Simulation summary

ZnCdS (Zn content 87.5%)/AlGaP (Al content 93.75%) heterojunction, pseudomorphic on Zn₀.₈₇₅Cd₀.₁₂₅S(110)
functional: HSE06 with spin–orbit coupling
valence band offset Ev(first layer) − Ev(second layer): -0.688 eV
calculated energy gap of the first layer: 3.131 eV
calculated energy gap of the second layer: 2.187 eV